Simulation summary

We ran DFT-PBEsol on a single W adatom on Cu(111) with Mo in a quarter of its top layer (remark: the same calculation in r2SCAN+rVV10 missed its lab check on metal adatoms; the adatom is metastable, as it's lower once it enters or rearranges the surface; the adatom is partly embedded, or the surface buckles under it; the added element's arrangement is assumed) and found that its adsorption energy relative to the free atom (negative = bound) is -6.047 eV.

We ran r²SCAN+rVV10 on an isolated F adatom on Ni(100) (remark: not checked against measurements) and found that its adsorption energy relative to the free atom (negative = bound) is -4.509 eV.

When a single F adatom on W(211) is calculated with DFT-PBEsol (remark: not checked against measurements), the adsorption energy relative to the free atom (negative = bound) is -6.120 eV.

We ran DFT-PBEsol on a single Cl adatom on monolayer 1T-SnS2 (remark: not checked against measurements) and found that its adsorption energy relative to the free atom (negative = bound) is -1.044 eV.

We ran r²SCAN+rVV10 on an isolated Zn atom on Cl–Si(111) with one Cl bonded to every outermost Si atom (remark: this method missed its lab check on metal adatoms) and found that its adsorption energy relative to the free atom (negative = bound) is -0.105 eV.

We ran rev-vdW-DF2 on an individual Mg atom on an uncovered TaC(100) substrate (remark: the same calculation in r2SCAN+rVV10 missed its lab check on metal adatoms) and found that its adsorption energy relative to the free atom (negative = bound) is -1.004 eV.

We ran r²SCAN+rVV10 on an isolated S adatom on Ir(111) (remark: not checked against measurements) and found that its adsorption energy relative to the free atom (negative = bound) is -5.569 eV.

We ran DFT-PBEsol on an isolated Cr adatom on Ru(101̄0) (remark: the same calculation in r2SCAN+rVV10 missed its lab check on metal adatoms) and found that its adsorption energy relative to the free atom (negative = bound) is -4.115 eV.